Simulation summary

* PrCrTeO6 (space group P-31c): r2SCAN+U highest spin magnetic moment μ_spin in any atom-centred sphere with 4f moments left out 2.43 Bohr magnetons
* SrAu2P4 (space group #70): r2SCAN with spin–orbit coupling SOC-induced valence-band spin splitting 0.00 meV, linear spin-splitting coefficient for holes 0.00 eV Å, CB spin splitting 0.00 meV, k-linear conduction-band spin-splitting coefficient 0.00 eV Å
* Rh2Te (space group #62): HSE06 computed electronic band gap 0.00 eV; vs measured: Rh2Te (phase not stated): band gap = 0 eV (a metal, no gap)
* LaAgSn2Se4 (space group #10): r2SCAN+rVV10 n-type DOS effective mass 0.41 m₀, N_C (300 K) 6.7e+18 per cm³, energy offset of the second conduction band from the first 0.28 eV, effective hole mass 0.36 m₀, hole density-of-states effective mass 1.3 m₀, valence band effective density of states N_v at 300 K 3.7e+19 per cm³
* C14H12F2MnO6 (space group #14): r2SCAN+rVV10 rigidity modulus 7.1 GPa, Young's modulus 19.1 GPa, Poisson ratio (ν) 0.35, D_calc 1.83 g cm⁻³, inverse volume compressibility 18.4 GPa, A_U 2.5
* Pt3Cu6Au (space group P21/m): r2SCAN plasma frequency 5.16 eV, Fermi-surface rms average of v_F 6.36 ×10⁵ m/s, ρλ 12.6 ×10⁻¹⁶ Ω m², minimum unscreened plasma frequency 4.81 eV, max. plasma freq. 5.42 eV, ρλ product along the best axis 11.4 ×10⁻¹⁶ Ω m²
* SnSbAs (space group #44): r2SCAN+rVV10 Re(ε) at 633 nm -15, imaginary part of the relative permittivity at 633 nm 29
* C6H7Br4NTi (space group #14): r2SCAN+rVV10 nearest-neighbour H–C distance 1.08 Å, nearest-neighbour N–C distance 1.34 Å, nearest-neighbour N–Ti distance 2.16 Å, nearest-neighbour Ti–Br distance 2.35 Å
* Ti2IrN (space group #166): r2SCAN Re(ε) at 633 nm -4.1, imaginary part of the relative permittivity at 633 nm 26
* Na3GdI3Br3 (space group #146): r2SCAN+rVV10 shifted to the HSE06 gap zero-frequency electronic refractive index 1.78, ion-clamped dielectric constant 3.17, refractive index at a wavelength of 589 nm 1.81, Δn (long-wavelength limit) 0.003, double refraction for 589 nm light 0.004, constringence 33
* C13H11ClF3NO2 (space group #2): r2SCAN+rVV10 shifted to the HSE06 gap direct absorption edge (α = 1 μm⁻¹) 4.22 eV, computed absorption onset relative to the band gap 0.02 eV, direct absorption edge (α = 10 μm⁻¹) 4.22 eV, direct absorption coefficient at 589 nm 0.00 per μm, ideal PCE at 0.5 μm absorber thickness (direct transitions only) 0.0 %
* Gd3SbO3 (space group #12): r2SCAN shifted to the HSE06 gap refractive index at 589 nm in a direction 16° from the b axis 2.92, n(589 nm) at 22° from the a axis 2.91, refractive index at 43° from [001] at a wavelength of 589 nm 3.38
* Gd2IrPb (space group #123): r2SCAN interband contribution to ε_2 at 3 eV 14, interband contribution to ε_2 at 5 eV 9.1
* BaPdWO6 (space group #149): HSE06 computed direct gap E_g^dir 3.12 eV, computed electronic band gap E_g with SOC included 3.00 eV, computed min. direct gap (incl. SOC) 3.04 eV
* K3YAc2S6 (space group #12): r2SCAN+rVV10 E_f -2.18 eV per atom
* Fe4OF7 (space group #4): r2SCAN+U per-atom electron population of the occupied Fe(3d) states 6.0, occupied Fe 3d band center relative to the valence band maximum -4.17 eV, per-atom electron population of the occupied O(2p) states 5.2, occupied O 2p band center relative to the valence band maximum -3.32 eV, per-atom electron population of the occupied F(2p) states 5.7, occupied F 2p band center relative to the valence band maximum -5.69 eV
* BaMg3Sn2 (space group C2/m): r2SCAN absorptive part ε_2 of the interband dielectric function averaged from 800 to 2500 nm 19
* Ca3Rh4Al12 (space group #194): r2SCAN Ca 3d partial density of states at the Fermi level per eV per Ca atom 0.29, Rh 4d partial density of states at the Fermi level per eV per Rh atom 0.20, Al 3p partial density of states at the Fermi level per eV per Al atom 0.23
* YbPdSn2 (space group #63): r2SCAN (remark: metallic, and in good metals electrons carry most of the heat) B/G ratio 2.71, longitudinal wave speed c_L 3.43 km/s, shear wave velocity 1.71 km/s, Debye-averaged speed of sound 1.91 km/s, Debye temperature 201 K, minimum phonon thermal conductivity 0.47 W/(m K)
* ZnNiTe3O8 (space group #5): r2SCAN+U effective mass of electrons at an angle of 14° to the crystallographic a axis 2.0 m₀, electron m* (∥ b) 2.8 m₀, conduction-band effective mass at 14° from the normal to the (001) plane 8.0 m₀
* C5H9N2O8Yb (space group #20): r2SCAN+rVV10 electric field gradient V_zz at N -5.02 ×10²¹ V/m², η of the EFG at N 0.48, N quadrupolar coupling constant C_Q (absolute value) 2.48 MHz, frequency of the uppermost N NQR line 2.16 MHz
* Ti6VS12 (space group #12): r2SCAN per-atom electron population of the occupied Ti(3d) states 2.7, normalized first moment of the occupied Ti 3d projected density of states about E_F -3.42 eV, per-atom electron population of the occupied V(3d) states 3.8, normalized first moment of the occupied V 3d projected density of states about E_F -1.88 eV, per-atom electron population of the occupied S(3p) states 4.6, normalized first moment of the occupied S 3p projected density of states about E_F -3.58 eV
* Bi6UO12 (space group #148): r2SCAN mean Bader charge on bismuth atoms 1.94 e, mean Bader charge on uranium atoms 3.00 e, mean Bader charge on oxygen atoms -1.22 e
* Cu2Cr3HfSe8 (space group #166): r2SCAN per-atom electron population of the occupied Cu(3d) states 9.7, normalized first moment of the occupied Cu 3d projected density of states about E_F -2.01 eV, per-atom electron population of the occupied Cr(3d) states 4.7, normalized first moment of the occupied Cr 3d projected density of states about E_F -2.16 eV, per-atom electron population of the occupied Hf(5d) states 2.6, per-atom electron population of the occupied Se(4p) states 4.6